Simulation summary

Si(OMe)4 adsorbed on α-cristobalite SiO2(101) with 4.9 single silanols per nm², coverage 0.61 per nm², intact; r2SCAN+rVV10; shortest hydrogen bond (O-H···O, from the surface's H to the acceptor): 1.75 Å; largest change in Si-O bond length on adsorption: -0.021 Å; largest change in C-O bond length on adsorption: 0.018 Å